1. Ru(0001) surface with a 1/4 ML p(2×2) oxygen adlayer in hcp hollow sites, surface Ru atom (bonded to O and 9 Ru, and to Mo of the adsorbate; 1.2 Å below the adsorbate-free surface's top heavy atom) beside intact adsorbed Mo(NMe2)4, θ = 0.99 nm⁻²: r²SCAN+rVV10 (remark: partly dissociated, with a bond stretched by over 18%) Ru–O bond length 2.04 Å, shortest Ru–Ru bond length 2.57 Å, longest Ru–Ru bond 2.83 Å, Ru–Mo bond length to the adsorbate 2.48 Å